{"formula": "dissociation of adsorbed AlH₃ into AlH₂* and H* on Al-terminated NiAl(100)", "xc": "RPBE//rev-vdW-DF2", "remark": "this method puts whole depositions too far uphill", "reaction energy for separately adsorbed reactants and products [eV]": -0.16}
{"formula": "the reaction Al(N(CH3)2)3Cl* → Al(N(CH3)2)3* + Cl* on Al/Cu-terminated η2-CuAl(001) (axes b < c < a)", "xc": "RPBE//rev-vdW-DF2", "remark": "this method puts whole depositions too far uphill", "reaction energy for separately adsorbed reactants and products [eV]": -0.23}
{"formula": "reaction Mo((CH3)3CN)2(N(CH3)2)* → Mo((CH3)3CN)(N(CH3)2)* + (CH3)3CN* on Si-terminated Mo5Si3(110)", "xc": "r2SCAN+rVV10//rev-vdW-DF2", "remark": "this method puts whole depositions too far uphill; a ligand is bound by another atom than usual", "reaction energy for separately adsorbed reactants and products [eV]": -1.74}
{"formula": "decomposition of surface-bound CH₃C(CH₂)OH to surface-bound CH₃C(CH₂)O and hydrogen adatom on Pt(111)", "xc": "RPBE//rev-vdW-DF2", "remark": "not checked against measurements", "reaction energy for separately adsorbed reactants and products [eV]": 0.06}
{"formula": "the reaction cyclo[C(CH2CH3)(SiI)CHCHCHCH]* → cyclo[C(CH2CH3)(Si)CHCHCHCH]* + I* on Ni/Si-terminated NiSi(010) (axes b < a < c)", "xc": "RPBE//rev-vdW-DF2", "remark": "not checked against measurements", "reaction energy for separately adsorbed reactants and products [eV]": -0.07}
{"formula": "otherwise uncovered (110) surface of GaSb", "case": "reaction Cl* + H* → HCl(g) (recombinative desorption) at two bonded surface atoms (Ga-Cl and Sb-H), in-plane supercell area 1.58 nm²", "xc": "ωB97M-V//r2SCAN+rVV10", "remark": "not checked against measurements", "energy change of reaction, final state = separated products [eV]": 1.18, "energy of reaction to the adsorbed products (desorption not included) [eV]": 0.85, "energy required to desorb the gaseous product [eV]": 0.33}
{"formula": "MoF₆* dissociation to MoF₅* and F* on Mo/Si-terminated t-MoSi₂(110)", "xc": "r2SCAN+rVV10//rev-vdW-DF2", "remark": "this method puts whole depositions too far uphill", "reaction energy for separately adsorbed reactants and products [eV]": -1.55}
{"formula": "the reaction cyclo[C(CH2CH)CHCHCHCH]* → cyclo[C(CH2C)CHCHCHCH]* + H* on Ir(100)", "xc": "optB88-vdW//rev-vdW-DF2", "remark": "not checked against measurements", "reaction energy for separately adsorbed reactants and products [eV]": -0.10}
{"formula": "adsorbed SiH₂Cl₂ → adsorbed SiHCl₂ + adsorbed H on Co/Si-terminated CoSi(100) bearing 0.6 iPr-dad ligands per nm²", "case": "1.56 nm² cell, iPr-dad: 1,4-diisopropyl-1,4-diazabutadiene", "xc": "optB88-vdW//rev-vdW-DF2", "remark": "not checked against measurements; an adsorbed state may be short-lived", "reaction energy for separately adsorbed reactants and products [eV]": 0.04}
{"formula": "H-containing amorphous SiBCN (8 at.% H, simulated as Si₂₈B₂₄N₅₄C₈H₁₀)", "case": "reaction B-N + CH3OH → B-OCH3 + H-N of one molecule with one B-N bond, mean from a sample of 3 typical bonds", "xc": "PBE0-D3(BJ) on r2SCAN+rVV10 geometries", "remark": "the same calculation in r2SCAN+rVV10 missed its lab check on reaction energies; the glass is a bond-switching model; this glass's gap and easiest reactions may be those of defects; many such bonds gave no path; at some sites the attacked bond doesn't fully break", "E(product) − E(empty glass) − E(free molecule) [eV]": -0.09}
{"formula": "decomposition of surface-bound PH₃ to surface-bound PH₂ and hydrogen adatom on Rh(100)", "xc": "RPBE//rev-vdW-DF2", "remark": "not checked against measurements", "reaction energy for separately adsorbed reactants and products [eV]": -0.75}
{"formula": "the reaction NiCl2* → NiCl* + Cl* on Ni-terminated δ-Ni2Si(100) (axes b < a < c) precovered with 5.7 I per nm²", "case": "1.05 nm² cell", "xc": "rev-vdW-DF2", "remark": "this method puts whole depositions too far uphill; it may split as it lands", "reaction energy for separately adsorbed reactants and products [eV]": -0.21}
{"formula": "the reaction AlH(CH3)2* → Al(CH3)2* + H* on Al-terminated RuAl(100) precovered with 11.2 CO per nm²", "case": "1.07 nm² cell", "xc": "optB88-vdW//rev-vdW-DF2", "remark": "this method puts whole depositions too far uphill; an adsorbed state may be short-lived; the layer rearranges into a higher form than its reference, and a lower one may exist", "reaction energy for separately adsorbed reactants and products [eV]": 0.88}
{"formula": "dissociation of adsorbed CNH₂ into CNH* and H* on Al-terminated Ni₂Al₃(101̄1)", "xc": "RPBE//rev-vdW-DF2", "remark": "not checked against measurements", "reaction energy for separately adsorbed reactants and products [eV]": 0.09}
{"formula": "MgSiO₃ glass", "case": "reaction Si-O + HBr → Si-Br + H-O of one molecule with one Si-O bond, attack at Si with 4 O nearest neighbors, breaking a typical 1.73 Å bond to O, which has 2 Si and 1 Mg neighbors and bond angles of 120° and 132° with that bond", "xc": "r2SCAN+rVV10", "remark": "this method missed its lab check on reaction energies; a learned potential made the glass; other bonds change too; the search is unsure in glasses with a metal; the molecule falls apart with no barrier", "E(product) − E(empty glass) − E(free molecule) [eV]": 1.38}
{"formula": "As₂Se₃ glass", "case": "reaction As-As + HF → As-F + H-As of one molecule with one As-As bond, single 2.55 Å As–As bond, a low-TS choice, attacked As linked to 2 Se and 1 As, leaving As linked to 2 Se and 1 As at angles of 101° and 103° to the bond", "xc": "r2SCAN on r2SCAN+rVV10 geometries", "remark": "the same calculation in r2SCAN+rVV10 missed its lab check on reaction energies; a learned potential made the glass", "E(product) − E(empty glass) − E(free molecule) [eV]": 0.21}
{"formula": "reaction Zr(CH2)* → Zr* + CH2* on Al-terminated D023-ZrAl3(110)", "xc": "RPBE//rev-vdW-DF2", "remark": "this method puts whole depositions too far uphill", "reaction energy for separately adsorbed reactants and products [eV]": -0.09}
{"formula": "dimerized Si(100)-(2×1) with one terminal Si-I bond per dimer atom", "case": "etch step F2(g) → F (on a further I) + F (on a further I), with none of the surface's bonds parted, and I-I formed (the first reaction of F2 near the Si-Si dimer bond of (*Si)2(*SiI)SiI), A_cell = 1.18 nm²", "xc": "r2SCAN+rVV10", "remark": "not checked against measurements; includes the strain of a crowded layer", "reaction energy from separated reactants to product [eV]": -1.45}
{"formula": "reaction Hf(NH3)CpCl3* → Hf(NH3)CpCl2* + Cl* on Hf/N-terminated HfN(100)", "xc": "rev-vdW-DF2", "remark": "this method puts whole depositions too far uphill; an adsorbate's ring lies on the surface, and has nearly left its metal", "reaction energy for separately adsorbed reactants and products [eV]": 0.57}
{"formula": "elementary step AlHCl* → AlCl* + H* on the Al/Cu-terminated θ-CuAl₂(101) surface", "xc": "r2SCAN+rVV10//rev-vdW-DF2", "remark": "this method puts whole depositions too far uphill", "reaction energy for separately adsorbed reactants and products [eV]": -0.32}
{"formula": "decomposition of surface-bound (CH₃)₃CNH₂ to surface-bound CH₃C(CH₂)(CH₃)NH₂ and hydrogen adatom on Co(0001)", "xc": "rev-vdW-DF2", "remark": "not checked against measurements", "reaction energy for separately adsorbed reactants and products [eV]": 0.10}
{"formula": "H-covered Si-on-Ge(001)-2×1 (one Si top layer)", "case": "reaction H* + H* → H2(g) (recombinative desorption) at neighbouring atoms of two dimers in one row (Si-H and Si-H), in-plane supercell area 2.56 nm²", "xc": "RPBE//r2SCAN+rVV10", "remark": "not checked against measurements", "energy change of reaction, final state = separated products [eV]": 2.04, "energy of reaction to the adsorbed products (desorption not included) [eV]": 2.08, "energy required to desorb the gaseous product [eV]": -0.04}
{"formula": "Al₃O₃N glass", "case": "reaction Al-N + HCl → Al-Cl + H-N of one molecule with one Al-N bond, local environment of one typical 1.84 Å bond: 1 O and 3 N around the attacked Al, 4 Al around the leaving N, whose remaining bonds make 102°, 107° and 118° with that bond", "xc": "r2SCAN+rVV10", "remark": "this method missed its lab check on reaction energies; a learned potential made the glass; other bonds change too; the search is unsure in glasses with a metal; the molecule falls apart with no barrier; the attacked bond doesn't fully break; includes a lasting rearrangement of the glass", "E(product) − E(empty glass) − E(free molecule) [eV]": 2.21}
{"formula": "reaction H2* → 2 H* on Si-terminated tetragonal WSi2(112) precovered with 4.8 CH per nm²", "case": "slab cell with a surface area of 1.24 nm²", "xc": "r2SCAN+rVV10//rev-vdW-DF2", "remark": "not checked against measurements; the surface itself rearranges", "reaction energy for separately adsorbed reactants and products [eV]": -1.53}
{"formula": "hydroxyl-terminated hexagonal La₂O₃(0001) with a surface OH density of 10.0 nm⁻²", "case": "reaction O-H* + InMe3 → O-InMe2* + CH4 (first ligand exchange), in-plane supercell area 1.20 nm²", "xc": "r2SCAN+rVV10", "remark": "not checked against measurements; other bonds change too", "energy of reaction between isolated reactants and isolated products [eV]": -1.97, "product-complex energy relative to the separated reactants (products adsorbed, not yet desorbed) [eV]": -2.19, "energy required to desorb the gaseous product [eV]": 0.22}
{"formula": "diamond(100)-(2×1), with one H on each dimer atom", "case": "etch step (*C)2(*CH)CH + O(g) → (*C)2(*CH)C• + OH(g) (O• taking H), 1.01 nm² cell", "xc": "ωB97M-V//r2SCAN+rVV10", "remark": "not checked against measurements; other bonds change too", "E_rxn, isolated reactants to isolated products [eV]": 0.18, "final-state energy before desorption, relative to the separated reactants [eV]": -0.74, "E_des(product) [eV]": 0.92}
{"formula": "the reaction Ti(CH3C(CH3)O)* → Ti* + CH3C(CH3)O* on Si/Ti-terminated C54-TiSi2(131) (axes a < b < c)", "xc": "optB88-vdW//rev-vdW-DF2", "remark": "this method puts whole depositions too far uphill", "reaction energy for separately adsorbed reactants and products [eV]": 0.67}
{"formula": "densified vitreous SiO₂", "case": "reaction Si-O + H2 → Si-H + H-O of one molecule with one Si-O bond, one bond chosen as representative, 1.61 Å long, coordination 4 O at the attacked Si and 2 Si at the leaving O, angle at that O 142°", "xc": "r2SCAN on r2SCAN+rVV10 geometries", "remark": "the same calculation in r2SCAN+rVV10 missed its lab check on reaction energies; the glass is a bond-switching model", "E(product) − E(empty glass) − E(free molecule) [eV]": 1.86}
{"formula": "the reaction HCOOH* → HCO* + OH* on Mo(110) precovered with 2.9 (CH3)3CN per nm²", "case": "1.75 nm² cell", "xc": "optB88-vdW//rev-vdW-DF2", "remark": "not checked against measurements", "reaction energy for separately adsorbed reactants and products [eV]": -1.51}
{"formula": "breakdown of SiClCH₂CHCH₂ already adsorbed on Co/Si-terminated CoSi₂(110) into CH₂CHCH₂* and SiCl*", "xc": "optB88-vdW//rev-vdW-DF2", "remark": "not checked against measurements; the surface itself rearranges", "reaction energy for separately adsorbed reactants and products [eV]": 0.29}
{"formula": "otherwise H-covered 4H-SiC(11-20)", "case": "reaction C2H4(g) → C2H4* (addition to dangling bonds; one C atom bonds to each site) at two top atoms that face each other across a trough (bare Si and bare C), 1.07 nm² cell", "xc": "rev-vdW-DF2//r2SCAN+rVV10", "remark": "not checked against measurements", "reaction energy relative to the separated reactants [eV]": -3.45}
{"formula": "InGaZnO₄ glass", "case": "reaction Zn-O + HCl → Zn-Cl + H-O of one molecule with one Zn-O bond, attack on Zn in one ZnO4 unit, breaking a representative 1.98 Å bond to O with 3 Zn and 1 In neighbors at 86°, 109° and 114° to that bond", "xc": "r2SCAN+rVV10", "remark": "this method missed its lab check on reaction energies; a learned potential made the glass; other bonds change too; the search is unsure in glasses with a metal; the molecule falls apart with no barrier; the attacked bond doesn't fully break; includes a lasting rearrangement of the glass", "E(product) − E(empty glass) − E(free molecule) [eV]": 0.65}